Calculated properties

crystal & space group & system & method & vacuum work function [eV] \\
\hline
Ti$_{2}$Cu$_{3}$ & No. 129 & (101) facet & DFT (r2SCAN) & 3.76 \\
CoS$_{2}$ & No. 205 & (110) facet & DFT (r2SCAN) & 5.44 \\
Pd$_{2}$HfGa & No. 194 & (11$\bar{2}$2) facet & DFT (r2SCAN) & 4.09 \\
Sc$_{2}$PdIn & No. 225 & (111) facet & DFT (r2SCAN) & 3.39 \\
Tb5HgSe4 & I4/m & (110) surface & r2SCAN+rVV10 & 2.79 \\
Sc$_{2}$In$_{3}$ & No. 83 & (100) facet & DFT (r2SCAN) & 4.11 \\
AgCuSnTe$_{3}$ & No. 11 & (001) facet & r2SCAN+rVV10 & 4.59 \\
TiTa$_{8}$ & No. 139 & (210) facet & DFT-PBEsol & 4.10 \\
full-Heusler Ni$_{2}$ZrIn & - & (110) facet, spin-unpolarized & DFT (r2SCAN) & 4.03 \\
TaRu & P4/mmm & (001) surface & DFT (r2SCAN) & 3.92 \\
Mg$_{2}$Ni$_{3}$Si Laves phase & - & (11$\bar{2}$0) facet, spin-unpolarized & r2SCAN+rVV10 & 3.98 \\
Pr$_{2}$Ir$_{3}$Al & No. 194 & (10$\bar{1}$2) facet & DFT-PBEsol & 3.04 \\
antiperovskite Co$_{3}$ZnN & - & (310) facet & DFT (r2SCAN) & 4.48 \\
Ti3MoGa2 & Cmmm & (010) surface & DFT (r2SCAN) & 4.34 \\
TaMo$_{2}$ & No. 139 & (110) facet & DFT (r2SCAN) & 4.57 \\
Co$_{3}$Os$_{4}$ & No. 166 & (01$\bar{1}$2) facet & DFT (r2SCAN) & 4.84 \\